Simulation summary

1. O(2×2)/Ru(0001) surface with hcp-site O at 1/4 ML coverage, surface Ru atom (bonded to H and 9 Ru; 1.2 Å below the adsorbate-free surface's top heavy atom) beside reacted AlH3(NMe3) (split into C3H11AlN (on O and Ru) and H (on Ru)), coverage 0.99 × 10¹⁴ cm⁻²: r2SCAN+rVV10 (remark: other products may be lower) bond distance R(Ru–H) 1.87 Å, smallest bonded Ru–Ru distance 2.56 Å, longest Ru-Ru bond distance 2.72 Å
2. indium gallium zinc oxide (InGaZnO$_{4}$) (P2/m), gallium vacancy defect ($\mathrm{v_{Ga}}$), Ga and Zn ordered in rows, charge -2, spin 1/2, about Cs symmetry, nucleus: O with 2 Zn at 1.97 Å and 1 Ga at 2.15 Å, with the most spin: r2SCAN on HSE06 geometries (remark: this charge is never the stable one; a lower, rearranged state exists; the state is in doubt; in a test radical the isotropic part was over 25% off the all-electron value) ¹⁷O isotropic hyperfine coupling constant -93.3 MHz, ¹⁷O axial hyperfine parameter b with A∥ = a + 2b -113 MHz